Calculated properties

formula  symmetry  case  theory  strain energy Es [meV per atom]  average in-plane normal stress (+ tensile, − compressive) [GPa]
tetragonal Mg3Cu2In  P4/mmm  +1.5% biaxial strain in the (001) plane, other dimensions held  PET-MAD-S 1.6 (machine-learned potential)  3.203  1.886